DFT results

Calculations on the Tc_Si defect in 4H-SiC (Si_k site, net magnetic moment 2 μB when the charge is +1 and 1 μB when it is 0) with HISS (remark: such values missed their lab check) yield a luminescence band width at 0 K for capture of an electron by the defect with charge +1 of 0.34 eV and a PL FWHM (0 K, hole capture, initial charge 0) of 0.35 eV.
With RPBE//rev-vdW-DF2, we obtain for the reaction TiCpCl3* → Ti(cyclo[CCHCHCHCH])Cl3* + H* on Si-terminated C54-TiSi2(111) an apparent activation energy relative to the gas-phase reactant of 1.73 eV.
With r2SCAN meta-GGA, we obtain for interstitial H at the metastable form of the coincidence interface of Al-terminated θ-CuAl2(001) with N-terminated WC-type TaN(0001) (one solute atom per 1.08 nm², matched at 3:15 surface cells, rotated by 15°, TaN strained by 0.1% and -3.7%) (remark: not checked against measurements; an idealized interface, with no sites tried inside the TaN; the clean interface may be only metastable; a lower structure may exist; the fracture surfaces are metastable; the conductor would break within itself first) a free-surface segregation energy (interstitial, bulk CuAl₂ reference, solute on the TaN fracture face, negative = binding) of -1.63 eV.
Calculations on an In atom (bonded to 5 O; 2.78 Å from the defect) at an O vacancy holding two H (charge +2; as one H on metal and a hydroxyl; the missing O was bonded to 2 In, 1 Ga and 1 Zn; nearest metals Ga at 1.9 Å, In at 2.2 Å, In at 2.6 Å, Zn at 2.6 Å and Zn at 3.5 Å) in low-density a-InGaZnO₄ (ρ = 4.75 g/cm³) with HSE06 on r²SCAN geometries (remark: such values missed their lab check, which had only other elements; a learned potential made the glass) yield a ¹¹⁵In NQCC (C_Q) of 184 MHz.
Calculations on a free pair of neutral sodium and tin atoms (screened-to-unscreened ratio of the internuclear potential, for the lowest state found) with scalar-relativistic r²SCAN (remark: not checked against measurements) yield a screening function χ at an internuclear separation of 1.2 Å of 0.00609, a screening function χ at an internuclear separation of 1.3 Å of 0.00437, a screening function χ at an internuclear separation of 1.4 Å of 0.00319, a screening function χ at an internuclear separation of 1.5 Å of 0.00235, a screening function χ at an internuclear separation of 1.6 Å of 0.00174 and a screening function χ at an internuclear separation of 1.8 Å of 0.000897.
Calculations on a Pca2_1 HfO₂ (101) slab in vacuum (8 cation layers) (4 adsorbed H₂O per face in a 36 Å² cell, negative face given 1 H⁺ taken from the positive face, polar direction c) with r²SCAN+rVV10 (remark: not checked against measurements) yield an effective CN in cation plane 7, counted from the surface toward which the polarization points of 6.9 and an effective CN in cation plane 8, counted from the surface toward which the polarization points of 6.6.
Calculations on the aqueous conversion of [TaO(OH)₃(H₂O)₂] and C₆H₅NO₂ into [TaO(C₆H₄NO₂)(OH)₂(H₂O)] with elimination of 2 H₂O (ligand, in any protonation state: picolinate) with PBE0-D3(BJ)/SMD//B3LYP-D4 with no outer waters (remark: not checked against measurements, and ωB97M-V/SMD's mean absolute error on binding constants is 8.1 log units) yield a logarithm of the equilibrium constant (log_10 K) at 25 °C of 8.2.
With transition-state theory on r²SCAN+rVV10, we obtain for Mo(CO)6 adsorbed on a full inhibitor layer of butylphosphonic acid (bound by BuPO3H2 → PC4H10O3* + ½ H2; 5.9 per nm²), less one molecule per cell, on bare Mo(110) (1.54 nm² cell, gas at 10 Pa) (remark: not checked against measurements; the reference layer relaxed to a lower form; with estimated vibrations) a log10(equilibrium coverage) of the molecularly adsorbed species at 250 °C, as a fraction of sites and with reactions neglected of -9.1.